Simulation summary

## LuPdAl in P31m, Au substituting for Pd (6-fold site), 1/9 substitution
HSE06 results
substitution energy: 0.69 eV

## CdZn3Te4 in Pmm2
HSE06 results
unit-cell edge length a: 4.406 Å
cell parameter along the b axis: 8.841 Å
unit cell dimension c: 6.257 Å
density: 5.579 g/cm^3
mean distance to the closest neighbouring atom: 2.683 Å
average distance between Zn and its 4 nearest neighbours: 2.670 Å

## Cu2CdSiS2Se2 in C2, Bi substituting for Cd, 1/4 substitution
PBEsol results
substitution energy: 1.87 eV

## Ta6MnAl6 in R-3m
r2SCAN results
remark: not the ground state
electronic density of states near the Fermi level (within about 0.4 eV): 0.535 states/eV per atom
spin polarisation near the Fermi level: -20.97 %
largest on-site spin moment: 3.092 Bohr magnetons